Relaxed structures from a DFT study of C substituting for Si at the coincidence interface of tetragonal MoSi2(110) with N-terminated wurtzite AlN(000-1)

They can include metastable forms and reference structures, such as a clean host or a free molecule. Learned potentials proposed many of the starting structures, and made any amorphous part.

A periodic cell (Al36CMo27N36Si53), relaxed in r2SCAN with the first 30 atoms held:
153
Lattice="9.0347 0 0 4.4959 7.8367 0 1.1527 0.6486 26.192" pbc="T T T"
N 10.333 1.207 21.511
N 4.281 1.218 21.628
N 7.326 1.229 21.636
N 5.795 3.817 21.647
N 8.833 3.816 21.558
N 11.825 3.796 21.621
N 13.349 6.432 21.631
N 7.306 6.453 21.562
N 10.301 6.428 21.676
Al 10.304 2.911 22.219
Al 7.253 8.177 22.232
Al 4.296 2.95 22.343
Al 7.338 2.995 22.297
Al 8.756 5.531 22.294
Al 5.85 5.563 22.297
Al 11.84 5.551 22.33
Al 10.307 8.196 22.339
Al 13.354 8.193 22.272
Si 12.154 7.495 24.739
Mo 9.971 0.997 24.803
Si 7.702 2.291 24.816
Si 9.954 3.616 24.793
Mo 7.682 4.904 24.838
Si 5.426 6.222 24.814
Si 9.951 6.218 24.806
Si 7.698 7.517 24.796
Si 3.211 2.314 24.908
Si 5.39 3.575 24.898
Mo 12.213 4.898 24.947
Mo 5.437 1.001 24.951
Si 12.197 7.548 0.833
Si 0.887 0.998 0.887
Si 5.414 1 0.889
Mo 7.677 2.314 0.893
Si 5.425 3.625 0.892
Si 9.935 3.626 0.888
Si 3.143 4.922 0.885
Si 7.655 4.917 0.852
Mo 5.408 6.232 0.891
Mo 9.93 6.234 0.92
Si 7.67 7.538 0.893
Mo 3.156 2.31 0.96
Si 11.043 6.891 3.146
Mo 4.298 0.365 3.183
Mo 8.812 0.363 3.162
Si 2.042 1.674 3.172
Si 6.563 1.676 3.158
Si 4.284 2.971 3.173
Si 8.791 2.971 3.154
Mo 6.547 4.286 3.166
Mo 11.063 4.283 3.174
Si 4.298 5.601 3.151
Si 8.811 5.596 3.151
Si 6.529 6.888 3.157
Si 0.904 1.023 5.429
Mo 3.166 2.344 5.44
Mo 7.682 2.334 5.424
Si 5.436 3.65 5.425
Si 9.947 3.642 5.404
Si 3.155 4.943 5.403
Si 7.663 4.943 5.441
Mo 9.934 6.242 5.43
Mo 5.419 6.261 5.431
Si 7.681 7.565 5.436
Si 12.194 7.571 5.417
Si 5.413 1.02 5.452
Mo 4.33 0.393 7.67
Mo 8.815 0.388 7.683
Si 2.079 1.659 7.718
Si 6.56 1.689 7.725
Si 4.317 2.968 7.721
Si 8.803 2.986 7.663
Mo 6.562 4.31 7.692
Mo 11.067 4.301 7.669
Si 4.321 5.618 7.658
Si 8.798 5.661 7.71
Si 11.046 6.917 7.679
Si 6.547 6.944 7.758
Si 3.266 4.813 9.741
Si 9.87 3.784 9.8
Si 1.014 0.987 9.9
Mo 7.717 2.39 9.916
Si 7.634 4.97 9.879
Mo 5.356 6.194 9.929
Si 12.177 7.566 9.875
Mo 3.197 2.34 9.984
Mo 9.916 6.319 10.019
Si 5.33 1.045 10.05
Si 5.497 3.592 10.118
C 7.936 6.332 11.204
Mo 10.227 2.74 11.936
Mo 11.76 5.747 11.901
Si 6.918 7.945 12.006
Mo 13.346 8.13 12.037
Si 3.733 3.416 12.205
Si 10.79 8.043 12.209
Si 7.756 2.548 12.336
Si 9.085 5.152 12.271
Si 5.164 5.726 12.314
N 4.226 2.938 13.902
N 7.29 8.066 13.852
N 7.274 2.89 14.013
N 5.747 5.489 13.974
N 8.799 5.482 14.013
N 10.274 8.14 13.955
N 10.31 2.877 14.12
N 11.761 5.541 14.124
N 13.306 8.115 14.191
Al 4.251 1.173 14.518
Al 1.299 1.137 14.641
Al 5.749 3.75 14.609
Al 7.278 6.364 14.592
Al 7.298 1.138 14.704
Al 8.818 3.738 14.699
Al 2.726 3.809 14.688
Al 4.222 6.388 14.727
Al 10.281 6.406 14.683
N 4.284 1.181 16.442
N 1.295 1.159 16.543
N 5.778 3.779 16.492
N 7.277 6.386 16.481
N 7.277 1.176 16.569
N 2.779 3.796 16.566
N 8.782 3.784 16.562
N 4.272 6.381 16.594
N 10.279 6.416 16.561
Al 7.295 8.133 17.148
Al 4.276 2.909 17.174
Al 7.275 2.917 17.203
Al 10.311 2.906 17.172
Al 5.78 5.515 17.188
Al 8.783 5.532 17.191
Al 11.789 5.533 17.226
Al 13.304 8.137 17.183
Al 10.265 8.152 17.207
N 10.315 2.934 19.045
N 7.304 8.151 19.026
N 4.293 2.926 19.063
N 7.286 2.932 19.079
N 5.79 5.531 19.072
N 8.801 5.548 19.065
N 11.8 5.546 19.112
N 10.288 8.156 19.097
N 13.296 8.151 19.066
Al 1.288 1.186 19.648
Al 4.288 1.195 19.739
Al 7.307 1.194 19.745
Al 2.782 3.795 19.728
Al 5.786 3.799 19.748
Al 8.81 3.802 19.691
Al 4.286 6.416 19.74
Al 7.295 6.42 19.697
Al 10.294 6.417 19.774

A periodic cell (Al36CMo27N36Si53), relaxed in r2SCAN with the first 30 atoms held:
153
Lattice="9.0347 0 0 4.4959 7.8367 0 1.1527 0.6486 26.192" pbc="T T T"
N 10.333 1.207 21.511
N 4.281 1.218 21.628
N 7.326 1.229 21.636
N 5.795 3.817 21.647
N 8.833 3.816 21.558
N 11.825 3.796 21.621
N 13.349 6.432 21.631
N 7.306 6.453 21.562
N 10.301 6.428 21.676
Al 10.304 2.911 22.219
Al 7.253 8.177 22.232
Al 4.296 2.95 22.343
Al 7.338 2.995 22.297
Al 8.756 5.531 22.294
Al 5.85 5.563 22.297
Al 11.84 5.551 22.33
Al 10.307 8.196 22.339
Al 13.354 8.193 22.272
Si 12.154 7.495 24.739
Mo 9.971 0.997 24.803
Si 7.702 2.291 24.816
Si 9.954 3.616 24.793
Mo 7.682 4.904 24.838
Si 5.426 6.222 24.814
Si 9.951 6.218 24.806
Si 7.698 7.517 24.796
Si 3.211 2.314 24.908
Si 5.39 3.575 24.898
Mo 12.213 4.898 24.947
Mo 5.437 1.001 24.951
Si 12.191 7.524 0.83
Si 0.881 0.973 0.888
Si 5.409 0.976 0.892
Mo 7.67 2.29 0.892
Si 5.419 3.602 0.89
Si 9.929 3.602 0.886
Si 3.137 4.9 0.887
Si 7.65 4.894 0.853
Mo 5.401 6.208 0.892
Mo 9.922 6.211 0.92
Si 7.664 7.515 0.889
Mo 3.149 2.288 0.96
Si 4.286 5.554 3.149
Si 8.801 5.553 3.149
Si 11.032 6.844 3.149
Mo 4.286 0.321 3.182
Mo 8.801 0.318 3.162
Si 2.031 1.628 3.166
Si 6.553 1.63 3.153
Si 4.274 2.928 3.174
Si 8.779 2.924 3.154
Mo 6.537 4.238 3.166
Mo 11.051 4.238 3.174
Si 6.518 6.842 3.16
Si 0.883 0.949 5.417
Si 5.401 0.954 5.432
Mo 3.147 2.279 5.435
Mo 7.662 2.26 5.431
Si 5.419 3.579 5.441
Si 9.925 3.579 5.403
Si 3.132 4.88 5.402
Si 7.647 4.873 5.419
Mo 5.397 6.187 5.423
Mo 9.915 6.177 5.435
Si 12.173 7.497 5.427
Si 7.669 7.5 5.451
Mo 4.255 0.29 7.668
Mo 8.804 0.298 7.684
Si 2.034 1.603 7.682
Si 4.283 2.858 7.708
Si 8.76 2.903 7.662
Mo 6.522 4.211 7.689
Mo 11.048 4.218 7.671
Si 4.276 5.534 7.658
Si 8.766 5.552 7.718
Si 6.521 6.832 7.715
Si 11.002 6.861 7.713
Si 6.535 1.578 7.762
Si 9.814 3.711 9.75
Si 3.209 4.736 9.797
Si 0.899 0.958 9.878
Mo 7.724 2.331 9.944
Si 5.447 3.544 9.861
Mo 5.365 6.13 9.901
Si 12.062 7.541 9.897
Mo 3.171 2.196 10.029
Mo 9.88 6.181 9.979
Si 7.751 7.472 10.019
Si 7.587 4.93 10.109
C 5.177 2.182 11.2
Mo 10.363 2.772 11.905
Mo 11.912 5.791 11.931
Mo 8.775 0.375 12.044
Si 6.174 0.575 12.033
Si 2.303 0.462 12.191
Si 4.043 3.388 12.247
Si 9.417 5.125 12.23
Si 7.934 2.748 12.342
Si 5.364 5.956 12.311
N 2.827 0.373 13.937
N 5.802 0.45 13.883
N 8.88 5.582 13.924
N 4.299 3.042 13.988
N 7.354 3.029 13.997
N 5.835 5.618 13.988
N 10.382 2.972 14.127
N 11.84 5.629 14.114
N 8.832 0.388 14.196
Al 4.309 1.28 14.581
Al 5.832 3.877 14.626
Al 7.375 6.465 14.579
Al 10.35 6.533 14.609
Al 1.312 1.251 14.697
Al 7.32 1.255 14.661
Al 2.788 3.908 14.709
Al 8.896 3.861 14.697
Al 4.288 6.49 14.72
N 4.322 1.257 16.478
N 7.306 1.259 16.546
N 5.824 3.86 16.502
N 7.332 6.461 16.473
N 10.323 6.5 16.515
N 1.322 1.235 16.576
N 2.818 3.871 16.581
N 8.829 3.866 16.558
N 4.316 6.458 16.589
Al 4.319 2.987 17.187
Al 7.318 2.99 17.199
Al 10.349 2.984 17.187
Al 5.827 5.595 17.187
Al 8.835 5.613 17.182
Al 11.826 5.612 17.213
Al 7.329 8.201 17.16
Al 10.307 8.222 17.204
Al 13.323 8.21 17.183
N 7.322 8.189 19.033
N 4.315 2.968 19.071
N 7.31 2.973 19.076
N 10.336 2.975 19.054
N 5.813 5.574 19.07
N 8.827 5.591 19.059
N 11.82 5.589 19.104
N 10.311 8.195 19.094
N 13.311 8.191 19.065
Al 1.304 1.223 19.649
Al 4.307 1.231 19.74
Al 7.325 1.233 19.746
Al 2.802 3.836 19.73
Al 5.809 3.838 19.748
Al 8.829 3.843 19.692
Al 4.305 6.454 19.738
Al 7.317 6.456 19.698
Al 10.316 6.455 19.776

A slab (Al36CMo27N36Si53, net moment 6.1 μB), relaxed in r2SCAN with the first 30 atoms held:
153
Lattice="9.0347 0 0 4.4959 7.8367 0 0 0 37.78" pbc="T T F"
N 1.298 1.207 13.974
N 8.833 3.816 14.021
N 7.306 6.453 14.024
N 4.281 1.218 14.091
N 7.326 1.229 14.098
N 2.79 3.796 14.084
N 5.795 3.817 14.109
N 4.314 6.432 14.093
N 10.301 6.428 14.138
Al 2.757 0.34 14.695
Al 8.858 0.356 14.735
Al 10.304 2.911 14.682
Al 5.811 0.359 14.801
Al 4.296 2.95 14.805
Al 7.338 2.995 14.759
Al 8.756 5.531 14.757
Al 5.85 5.563 14.759
Al 11.84 5.551 14.793
Si 12.154 7.495 17.202
Mo 0.936 0.997 17.265
Si 7.702 2.291 17.278
Si 9.954 3.616 17.256
Mo 7.682 4.904 17.3
Si 5.426 6.222 17.276
Si 9.951 6.218 17.268
Si 7.698 7.517 17.259
Mo 5.437 1.001 17.413
Si 3.211 2.314 17.371
Si 5.39 3.575 17.36
Mo 3.178 4.898 17.41
N 5.815 0.337 6.5
N 10.325 2.952 6.506
N 5.798 5.563 6.503
N 4.301 2.95 6.748
N 11.822 5.565 6.749
N 2.804 0.339 6.754
N 8.824 0.337 6.755
N 7.311 2.95 6.75
N 8.813 5.565 6.752
Al 4.383 1.169 7.102
Al 7.246 1.169 7.107
Al 1.295 1.293 7.096
Al 2.726 3.784 7.1
Al 8.888 3.782 7.097
Al 5.806 3.906 7.101
Al 4.364 6.392 7.106
Al 7.234 6.392 7.099
Al 10.318 6.519 7.108
N 1.294 1.206 9.038
N 4.314 1.214 9.042
N 7.317 1.212 9.047
N 2.803 3.83 9.041
N 5.807 3.82 9.04
N 8.812 3.826 9.039
N 4.29 6.432 9.046
N 7.308 6.433 9.039
N 10.322 6.437 9.047
Al 2.809 0.339 9.621
Al 8.819 0.335 9.634
Al 4.303 2.952 9.643
Al 7.31 2.951 9.641
Al 10.327 2.956 9.615
Al 5.799 5.561 9.637
Al 8.817 5.567 9.637
Al 5.815 0.338 9.658
Al 11.822 5.565 9.658
N 2.812 0.34 11.526
N 8.813 0.332 11.546
N 10.33 2.957 11.522
N 8.819 5.568 11.546
N 5.814 0.336 11.581
N 4.303 2.951 11.559
N 7.306 2.951 11.557
N 5.797 5.557 11.554
N 11.819 5.565 11.582
Al 1.296 1.209 12.087
Al 8.822 3.825 12.129
Al 7.309 6.438 12.132
Al 4.303 1.213 12.172
Al 7.32 1.215 12.183
Al 2.796 3.818 12.166
Al 5.803 3.821 12.177
Al 4.298 6.434 12.18
Al 10.311 6.432 12.21
Si 4.323 0.341 19.538
Si 8.851 0.349 19.479
Si 2.034 1.633 19.532
Si 6.562 1.638 19.538
Mo 8.826 2.95 19.544
Si 6.575 4.264 19.535
Si 11.087 4.262 19.536
Si 4.292 5.558 19.536
Si 8.802 5.553 19.5
Mo 6.556 6.869 19.544
Mo 4.304 2.948 19.615
Mo 11.077 6.871 19.569
Mo 0.921 0.991 21.811
Mo 5.442 0.99 21.833
Si 3.186 2.3 21.811
Si 7.71 2.303 21.798
Si 5.43 3.6 21.814
Si 9.938 3.598 21.798
Mo 3.174 4.912 21.829
Mo 7.695 4.91 21.818
Si 5.442 6.226 21.8
Si 9.957 6.223 21.793
Si 7.671 7.512 21.804
Si 12.189 7.515 21.791
Si 4.326 0.343 24.079
Si 8.841 0.34 24.059
Si 2.039 1.632 24.055
Si 6.559 1.636 24.071
Mo 8.828 2.945 24.085
Mo 4.309 2.955 24.077
Si 6.583 4.269 24.068
Si 11.089 4.262 24.056
Si 4.293 5.56 24.069
Si 8.807 5.56 24.069
Mo 6.555 6.873 24.084
Mo 11.072 6.865 24.082
Mo 0.924 0.973 26.348
Mo 5.435 0.989 26.343
Si 3.186 2.294 26.292
Si 7.698 2.302 26.343
Si 5.451 3.603 26.305
Si 9.942 3.591 26.332
Mo 3.18 4.905 26.338
Mo 7.688 4.917 26.34
Si 9.945 6.219 26.343
Si 12.192 7.517 26.321
Si 5.453 6.218 26.36
Si 7.668 7.511 26.384
Si 2.095 1.637 28.522
Mo 4.301 2.956 28.498
Si 4.345 5.422 28.527
Mo 11.051 6.906 28.516
Si 8.798 0.4 28.56
Mo 8.863 2.958 28.558
Si 6.647 4.225 28.635
Si 11.046 4.302 28.596
Si 8.83 5.561 28.643
Si 4.373 0.258 28.673
Si 6.525 1.723 28.664
Mo 6.516 6.824 28.708
Si 3.71 1.506 30.576
Mo 4.027 6.687 30.558
Mo 1.223 1.131 30.723
Si 7.733 1.327 30.681
Mo 3.49 3.979 30.707
Si 9.858 3.666 30.846
Si 10.735 5.828 30.788
Si 6.014 5.109 30.927
C 6.049 6.95 30.91

A slab (Al36CMo27N36Si53, net moment 6.1 μB), relaxed in r2SCAN with the first 30 atoms held:
153
Lattice="9.0347 0 0 4.4959 7.8367 0 0 0 37.78" pbc="T T F"
N 1.298 1.207 13.974
N 8.833 3.816 14.021
N 7.306 6.453 14.024
N 4.281 1.218 14.091
N 7.326 1.229 14.098
N 2.79 3.796 14.084
N 5.795 3.817 14.109
N 4.314 6.432 14.093
N 10.301 6.428 14.138
Al 2.757 0.34 14.695
Al 8.858 0.356 14.735
Al 10.304 2.911 14.682
Al 5.811 0.359 14.801
Al 4.296 2.95 14.805
Al 7.338 2.995 14.759
Al 8.756 5.531 14.757
Al 5.85 5.563 14.759
Al 11.84 5.551 14.793
Si 12.154 7.495 17.202
Mo 0.936 0.997 17.265
Si 7.702 2.291 17.278
Si 9.954 3.616 17.256
Mo 7.682 4.904 17.3
Si 5.426 6.222 17.276
Si 9.951 6.218 17.268
Si 7.698 7.517 17.259
Mo 5.437 1.001 17.413
Si 3.211 2.314 17.371
Si 5.39 3.575 17.36
Mo 3.178 4.898 17.41
N 5.815 0.337 6.499
N 10.325 2.952 6.505
N 5.798 5.564 6.502
N 4.301 2.95 6.748
N 7.311 2.95 6.75
N 11.822 5.565 6.749
N 2.804 0.339 6.754
N 8.824 0.337 6.755
N 8.813 5.565 6.752
Al 4.383 1.169 7.102
Al 7.246 1.169 7.107
Al 1.295 1.293 7.095
Al 2.726 3.784 7.099
Al 8.888 3.782 7.097
Al 5.806 3.906 7.101
Al 4.364 6.392 7.105
Al 7.234 6.392 7.099
Al 10.318 6.52 7.108
N 1.294 1.206 9.038
N 4.314 1.214 9.042
N 7.317 1.212 9.046
N 2.803 3.83 9.041
N 5.807 3.821 9.04
N 8.812 3.826 9.038
N 4.29 6.432 9.046
N 7.308 6.433 9.039
N 10.322 6.437 9.047
Al 2.809 0.339 9.621
Al 8.82 0.335 9.634
Al 4.304 2.952 9.643
Al 7.31 2.951 9.641
Al 10.327 2.956 9.615
Al 5.799 5.561 9.637
Al 8.817 5.567 9.637
Al 5.815 0.338 9.658
Al 11.822 5.565 9.658
N 2.812 0.34 11.526
N 8.813 0.332 11.546
N 10.33 2.957 11.522
N 8.819 5.568 11.546
N 5.814 0.336 11.581
N 4.303 2.951 11.559
N 7.306 2.951 11.557
N 5.797 5.557 11.553
N 11.819 5.565 11.581
Al 1.296 1.209 12.087
Al 8.822 3.825 12.129
Al 7.309 6.438 12.132
Al 4.303 1.213 12.171
Al 7.32 1.215 12.182
Al 2.796 3.818 12.166
Al 5.803 3.821 12.177
Al 4.298 6.434 12.18
Al 10.311 6.432 12.21
Si 4.323 0.34 19.538
Si 8.851 0.348 19.479
Si 2.035 1.633 19.532
Si 6.562 1.638 19.539
Mo 8.826 2.95 19.544
Si 6.575 4.263 19.535
Si 11.088 4.262 19.537
Si 4.292 5.558 19.537
Si 8.803 5.553 19.501
Mo 6.556 6.869 19.544
Mo 4.305 2.947 19.614
Mo 11.078 6.871 19.568
Mo 0.923 0.989 21.812
Mo 5.443 0.989 21.829
Si 3.187 2.3 21.813
Si 7.712 2.302 21.795
Si 5.43 3.6 21.816
Si 9.941 3.598 21.797
Mo 3.175 4.912 21.828
Mo 7.694 4.91 21.817
Si 5.442 6.224 21.802
Si 9.959 6.223 21.796
Si 7.67 7.511 21.803
Si 12.19 7.514 21.791
Si 4.322 0.341 24.068
Si 8.843 0.338 24.061
Si 2.037 1.629 24.068
Si 6.56 1.635 24.063
Mo 8.83 2.946 24.076
Mo 4.308 2.955 24.075
Si 6.583 4.269 24.07
Si 11.093 4.264 24.057
Si 4.295 5.561 24.075
Si 8.807 5.558 24.07
Mo 6.554 6.87 24.084
Mo 11.075 6.865 24.084
Mo 0.919 0.975 26.346
Mo 5.433 0.992 26.319
Si 3.187 2.294 26.297
Si 7.709 2.3 26.316
Si 5.445 3.601 26.306
Si 9.945 3.6 26.324
Mo 3.192 4.897 26.348
Mo 7.689 4.918 26.34
Si 9.949 6.216 26.34
Si 12.208 7.519 26.341
Si 5.46 6.232 26.387
Si 7.67 7.504 26.392
Si 2.045 1.641 28.488
Si 6.561 1.649 28.529
Mo 8.859 2.981 28.504
Si 4.335 5.458 28.544
Mo 11.072 6.916 28.504
Si 4.414 0.254 28.63
Mo 4.293 2.919 28.556
Si 6.656 4.181 28.627
Si 11.036 4.307 28.597
Si 8.818 5.572 28.684
Mo 6.544 6.835 28.699
Si 8.761 0.501 28.775
Si 3.523 1.205 30.612
Mo 3.338 3.746 30.681
Si 5.718 4.842 30.728
Si 10.89 5.819 30.741
Mo 4.142 6.725 30.665
Mo 1.087 1.444 30.797
Si 9.708 3.835 30.799
Si 6.688 6.91 31.616
C 0.555 0.016 31.98

A slab (Al36CMo27N36Si53, net moment 6.1 μB), relaxed in r2SCAN with the first 30 atoms held:
153
Lattice="9.0347 0 0 4.4959 7.8367 0 0 0 37.78" pbc="T T F"
N 1.298 1.207 13.974
N 8.833 3.816 14.021
N 7.306 6.453 14.024
N 4.281 1.218 14.091
N 7.326 1.229 14.098
N 2.79 3.796 14.084
N 5.795 3.817 14.109
N 4.314 6.432 14.093
N 10.301 6.428 14.138
Al 2.757 0.34 14.695
Al 8.858 0.356 14.735
Al 10.304 2.911 14.682
Al 5.811 0.359 14.801
Al 4.296 2.95 14.805
Al 7.338 2.995 14.759
Al 8.756 5.531 14.757
Al 5.85 5.563 14.759
Al 11.84 5.551 14.793
Si 12.154 7.495 17.202
Mo 0.936 0.997 17.265
Si 7.702 2.291 17.278
Si 9.954 3.616 17.256
Mo 7.682 4.904 17.3
Si 5.426 6.222 17.276
Si 9.951 6.218 17.268
Si 7.698 7.517 17.259
Mo 5.437 1.001 17.413
Si 3.211 2.314 17.371
Si 5.39 3.575 17.36
Mo 3.178 4.898 17.41
N 5.815 0.337 6.5
N 10.325 2.952 6.505
N 5.798 5.564 6.502
N 4.301 2.95 6.748
N 11.822 5.565 6.749
N 2.804 0.339 6.754
N 8.823 0.337 6.755
N 7.311 2.95 6.75
N 8.813 5.565 6.752
Al 4.383 1.169 7.102
Al 7.246 1.169 7.107
Al 1.295 1.292 7.095
Al 2.726 3.784 7.1
Al 8.888 3.782 7.097
Al 5.806 3.906 7.101
Al 4.364 6.392 7.106
Al 7.233 6.392 7.099
Al 10.318 6.519 7.108
N 1.294 1.206 9.038
N 4.314 1.214 9.042
N 7.317 1.212 9.047
N 2.803 3.83 9.041
N 5.807 3.82 9.04
N 8.812 3.826 9.039
N 4.29 6.432 9.046
N 7.308 6.433 9.039
N 10.322 6.437 9.048
Al 2.809 0.339 9.621
Al 8.819 0.335 9.634
Al 4.303 2.952 9.643
Al 7.31 2.951 9.641
Al 10.327 2.956 9.615
Al 5.799 5.561 9.637
Al 8.817 5.567 9.637
Al 5.815 0.338 9.658
Al 11.822 5.565 9.658
N 2.812 0.34 11.526
N 8.813 0.332 11.546
N 10.33 2.957 11.522
N 8.819 5.568 11.546
N 5.814 0.336 11.581
N 4.303 2.951 11.559
N 7.306 2.951 11.557
N 5.797 5.557 11.554
N 11.819 5.565 11.582
Al 1.296 1.209 12.087
Al 8.822 3.825 12.129
Al 7.309 6.438 12.132
Al 4.303 1.213 12.172
Al 7.32 1.215 12.183
Al 2.796 3.818 12.166
Al 5.803 3.821 12.177
Al 4.298 6.434 12.18
Al 10.311 6.432 12.21
Si 4.323 0.341 19.539
Si 8.851 0.349 19.479
Si 2.034 1.633 19.531
Si 6.562 1.638 19.538
Mo 8.826 2.95 19.545
Si 6.575 4.264 19.534
Si 11.087 4.262 19.536
Si 4.292 5.559 19.536
Si 8.803 5.554 19.5
Mo 6.556 6.87 19.544
Mo 4.304 2.948 19.614
Mo 11.077 6.871 19.569
Mo 0.921 0.99 21.812
Mo 5.443 0.991 21.834
Si 3.185 2.301 21.809
Si 7.71 2.303 21.799
Si 5.431 3.601 21.812
Si 9.939 3.598 21.799
Mo 3.174 4.912 21.828
Mo 7.695 4.912 21.816
Si 5.442 6.226 21.802
Si 9.959 6.224 21.795
Si 7.671 7.512 21.805
Si 12.188 7.516 21.791
Si 4.325 0.343 24.078
Si 8.838 0.339 24.058
Si 2.039 1.63 24.055
Si 6.557 1.634 24.08
Mo 8.831 2.945 24.082
Mo 4.307 2.961 24.071
Si 6.587 4.271 24.06
Si 11.092 4.266 24.058
Si 4.293 5.563 24.071
Si 8.81 5.562 24.069
Mo 6.555 6.873 24.087
Mo 11.074 6.863 24.085
Mo 0.912 0.978 26.344
Mo 5.434 0.994 26.328
Si 3.198 2.3 26.276
Si 7.704 2.296 26.343
Si 5.458 3.603 26.283
Si 9.948 3.598 26.32
Mo 7.702 4.907 26.329
Si 12.183 7.515 26.34
Mo 3.183 4.905 26.353
Si 5.451 6.211 26.369
Si 9.939 6.232 26.353
Si 7.674 7.509 26.407
Si 2.126 1.568 28.424
Mo 4.335 2.97 28.497
Mo 10.999 6.929 28.525
Si 8.788 0.377 28.591
Si 6.567 1.647 28.627
Mo 8.879 2.947 28.602
Si 6.651 4.184 28.562
Si 11.03 4.303 28.609
Si 4.272 5.483 28.609
Si 8.795 5.58 28.628
Mo 6.53 6.781 28.666
Si 4.364 0.324 28.893
C 3.589 1.658 30.069
Mo 4.196 6.864 30.631
Si 8.184 1.562 30.744
Mo 3.416 3.711 30.677
Si 5.73 4.841 30.745
Si 10.992 5.745 30.728
Mo 1.705 1.267 30.75
Si 9.838 3.589 30.951
Si 6.667 6.811 31.355

A slab (Al36CMo27N36Si53, net moment 6.1 μB), relaxed in r2SCAN with the first 30 atoms held:
153
Lattice="9.0347 0 0 4.4959 7.8367 0 0 0 37.78" pbc="T T F"
N 1.298 1.207 13.974
N 8.833 3.816 14.021
N 7.306 6.453 14.024
N 4.281 1.218 14.091
N 7.326 1.229 14.098
N 2.79 3.796 14.084
N 5.795 3.817 14.109
N 4.314 6.432 14.093
N 10.301 6.428 14.138
Al 2.757 0.34 14.695
Al 8.858 0.356 14.735
Al 10.304 2.911 14.682
Al 5.811 0.359 14.801
Al 4.296 2.95 14.805
Al 7.338 2.995 14.759
Al 8.756 5.531 14.757
Al 5.85 5.563 14.759
Al 11.84 5.551 14.793
Si 12.154 7.495 17.202
Mo 0.936 0.997 17.265
Si 7.702 2.291 17.278
Si 9.954 3.616 17.256
Mo 7.682 4.904 17.3
Si 5.426 6.222 17.276
Si 9.951 6.218 17.268
Si 7.698 7.517 17.259
Mo 5.437 1.001 17.413
Si 3.211 2.314 17.371
Si 5.39 3.575 17.36
Mo 3.178 4.898 17.41
N 5.815 0.337 6.499
N 10.325 2.952 6.505
N 5.798 5.564 6.502
N 4.302 2.95 6.748
N 7.312 2.95 6.75
N 11.822 5.565 6.749
N 2.804 0.339 6.754
N 8.824 0.337 6.755
N 8.813 5.565 6.752
Al 4.383 1.169 7.102
Al 7.246 1.169 7.107
Al 1.295 1.293 7.095
Al 2.726 3.784 7.099
Al 8.888 3.782 7.097
Al 5.806 3.906 7.101
Al 4.364 6.392 7.106
Al 7.234 6.392 7.099
Al 10.318 6.52 7.108
N 1.294 1.206 9.038
N 4.314 1.214 9.042
N 7.317 1.212 9.047
N 2.803 3.83 9.041
N 5.807 3.821 9.04
N 8.812 3.826 9.038
N 4.29 6.433 9.046
N 7.308 6.433 9.039
N 10.322 6.437 9.047
Al 2.809 0.339 9.621
Al 8.82 0.335 9.634
Al 4.304 2.952 9.643
Al 7.31 2.951 9.641
Al 10.328 2.956 9.615
Al 5.799 5.561 9.637
Al 8.817 5.567 9.637
Al 5.815 0.338 9.658
Al 11.822 5.565 9.658
N 2.812 0.34 11.526
N 8.813 0.332 11.546
N 10.33 2.957 11.522
N 8.82 5.568 11.546
N 5.814 0.336 11.581
N 4.303 2.951 11.559
N 7.306 2.951 11.557
N 5.797 5.558 11.554
N 11.819 5.566 11.581
Al 1.296 1.209 12.087
Al 8.822 3.825 12.13
Al 7.309 6.438 12.132
Al 4.303 1.213 12.171
Al 7.321 1.215 12.183
Al 2.796 3.818 12.166
Al 5.803 3.821 12.177
Al 4.298 6.434 12.18
Al 10.311 6.432 12.21
Si 4.321 0.341 19.54
Si 8.851 0.349 19.482
Si 2.035 1.634 19.533
Si 6.562 1.639 19.538
Mo 8.827 2.951 19.54
Si 6.574 4.264 19.537
Si 11.087 4.262 19.537
Si 4.293 5.559 19.538
Si 8.803 5.554 19.502
Mo 6.556 6.87 19.54
Mo 4.304 2.948 19.612
Mo 11.077 6.871 19.565
Mo 0.922 0.99 21.808
Mo 5.441 0.99 21.822
Si 3.184 2.3 21.816
Si 7.71 2.304 21.796
Si 5.429 3.601 21.816
Si 9.942 3.6 21.797
Mo 3.175 4.913 21.821
Mo 7.693 4.912 21.811
Si 5.442 6.226 21.808
Si 9.957 6.224 21.8
Si 7.668 7.512 21.805
Si 12.189 7.516 21.793
Si 4.312 0.335 24.064
Si 8.838 0.339 24.057
Si 2.038 1.631 24.079
Si 6.557 1.635 24.069
Mo 4.3 2.963 24.068
Mo 8.834 2.952 24.06
Si 6.582 4.273 24.065
Si 11.091 4.268 24.062
Si 4.293 5.564 24.074
Si 8.809 5.565 24.075
Mo 6.555 6.874 24.088
Mo 11.075 6.858 24.073
Mo 5.476 1.016 26.25
Mo 0.912 0.971 26.346
Si 3.22 2.273 26.313
Si 7.724 2.303 26.27
Si 5.44 3.609 26.303
Si 9.948 3.61 26.32
Mo 7.683 4.913 26.331
Mo 3.18 4.903 26.351
Si 5.445 6.221 26.378
Si 9.923 6.263 26.367
Si 12.198 7.512 26.355
Si 7.692 7.527 26.473
Si 2.082 1.635 28.426
Si 6.539 1.66 28.433
Mo 8.862 2.966 28.513
Mo 4.32 2.939 28.558
Si 6.669 4.19 28.588
Si 11.015 4.316 28.567
Si 4.249 5.513 28.595
Si 8.786 5.653 28.624
Mo 11.009 6.948 28.57
Si 8.771 0.458 28.726
Mo 6.52 6.802 28.698
C 5.399 0.875 29.813
Si 3.537 0.758 30.035
Mo 1.192 1.316 30.72
Mo 3.259 3.694 30.67
Si 5.649 4.763 30.701
Mo 4.123 6.752 30.717
Si 10.863 5.692 30.757
Si 6.759 0.377 30.937
Si 9.61 3.676 30.857
Si 6.643 6.873 31.304
